Computed values

Pt3N (#182) by r²SCAN -> density of states within about 0.2 eV of the Fermi level 0.422 states/eV per atom
CdSnO3 (#12) by SevenNet-0 (machine-learned potential) -> volume 14.2 Å³ per atom
zincblende HfC by PBEsol -> volume 15.6 Å³ per atom
Fe2ZrSi2 (I4/mmm), -2.4% biaxial strain in the (001) plane by LDA -> density of states within about 0.2 eV of the Fermi level 0.996 states/eV per atom
pyrite-type PdAs2 by r²SCAN -> density of states within about 0.4 eV of the Fermi level 0.221 states/eV per atom
RuWO5 (#38) by r²SCAN -> volume 12.9 Å³ per atom
Cu3NbSe3S (#160), +2% biaxial strain in the (11-20) plane by RPBE -> mean electron effective mass 1.11 electron masses
GaB3N2As2 (#160) by LDA -> density of states within about 0.2 eV of the Fermi level 0.021 states/eV per atom